Computed values

crystal	space group	functional	result
LiYSb2	P4/nmm, #129	r²SCAN+rVV10	average volume per atom 24 A^3/atom
SrGa2GeO6	C2/m, #12	r2SCAN	effective mass of electrons 0.38 m_e